First-principles data

A platinum-for-gallium substitution in monoclinic IGZO (space group No. 10) (no cation disorder, net spin moment per supercell 1 μB in charge state 0 and 0 μB in charge state -1) was studied in DD-r2SCAN (remark: such barriers missed their lab check, and real ones can be far lower), where its classical capture barrier from the configuration-coordinate curves (electron capture at charge 0) equals 0.00 eV, its Marcus capture barrier (electron capture at charge 0) equals 0.00 eV and its Marcus capture barrier (hole capture at charge -1) equals 0.56 eV.

Within r2SCAN meta-GGA, a germanium-for-silicon substitution adjacent to a nitrogen vacancy defect in beta-silicon nitride (at the N site with 3 Si neighbors (average distance 1.74 Å), spin moment 1 μB in the -2 charge state and 0 μB in the -3 charge state, with the -3 charge state in a metastable structure) (remark: such barriers missed their lab check, and real ones can be far lower) is found to have a classical capture barrier from the configuration-coordinate curves (electron capture at charge -2) of 0.01 eV and a Marcus capture barrier (electron capture at charge -2) of 0.02 eV.